First-principles data

formula & theory & remark & log10 of the maximum achievable doping in cm⁻³ \\
\hline
10^19 cm⁻³ Si in AlGaN with 30% Al, grown at 750 °C and Δμ(N) = −1 eV & VASP (PBEsol, Makov-Payne) & the most electrons that any dose of the donor gives & 20.28 \\
ZnTe, doped with 10^15.8 cm⁻³ P, grown at 700 °C with anion share 0.3 & VASP (PBEsol) & in holes, at the solubility limit & 19.87 \\
solid solution of 10 mol% WS2 in MoS2, Ta-doped at a level of 10^19.3 cm⁻³, grown under hydrogen (10^−2 bar, 1100 °C, anion share 0.75) and thermally annealed at 500 °C & our DFT code (r²SCAN) & hydrogen from H2 or its compound with the anion, whichever gives it the lower chemical potential; in holes, at the solubility limit & 20.86 \\
germanium containing 10^20 gallium atoms per cm³ and grown at 700 °C & our DFT code (r²SCAN) & in holes, at the solubility limit & 20.82 \\
sodium-doped SnS with a dopant concentration of 10^20.4 cm⁻³, annealed at 275 °C after growth at 700 °C, an anion share of 1 and a hydrogen partial pressure of 10^−2.5 bar & VASP (PBEsol with hybrid band edges) & hydrogen from H2 or its compound with the anion, whichever gives it the lower chemical potential; in holes, at the solubility limit & 20.55 \\
WS2, doped with 10^18 cm⁻³ Nb, grown at 900 °C with anion share 0.95 & our DFT code (r²SCAN) & in holes, at the solubility limit & 20.65 \\
4H-SiC, doped with 10^20.4 cm⁻³ Al, grown at 2100 °C with anion share 0.8 & VASP (PBEsol with hybrid band edges) & in holes, at the solubility limit & 17.71 \\
Be/N co-doped GaAs (Be: 10^15.5 cm⁻³, N: 10^17.5 cm⁻³, growth temperature: 600 °C, anion share: 0.5) & our DFT code (r²SCAN) & in holes, at the solubility limit & 12.19 \\
SnSe:Na (N_Na = 10^18.1 cm⁻³, T_growth = 200 °C, anion share = 1) & HSE (33% exact exchange) defect energies in mass action & in holes, at the solubility limit & 18.07 \\
BP, doped with 10^18.45 cm⁻³ Be, grown at 1100 °C with anion share 1 & VASP (PBEsol with hybrid band edges) & in holes, at the solubility limit & 18.03 \\
GaAs:Zn (N_Zn = 10^20.7 cm⁻³, T_growth = 900 °C, anion share = 0.72) & VASP (PBEsol) & in holes, at the solubility limit & 20.85 \\
BAs:Ge (N_Ge = 10^19.6 cm⁻³, T_growth = 900 °C, anion share = 0.35) & VASP (PBEsol with hybrid band edges) & in holes, at the solubility limit & 17.99 \\
GaSb, doped with 10^20.56 cm⁻³ Zn, grown at 700 °C with anion share 0.6 and 10^−3 bar of hydrogen, annealed at 350 °C & HSE (33% exact exchange) defect energies in mass action & in holes, at the solubility limit & 20.54 \\
Tl-doped (10^19.04 cm⁻³) SnS alloyed with 50% SnSe and grown at 300 °C with an anion share of 1 & VASP (PBEsol) & in holes, at the solubility limit & 20.49 \\
Na/Sb co-doped SnS (Na: 10^20.1 cm⁻³, Sb: 10^19.8 cm⁻³, growth temperature: 375 °C, anion share: 1) & VASP (PBEsol with hybrid band edges) & in holes, at the solubility limit & 19.83 \\
B-doped diamond (C) grown at 1700 °C with a dopant concentration of 10^20.4 cm⁻³ & VASP (PBEsol) & in holes, at the solubility limit & 20.32 \\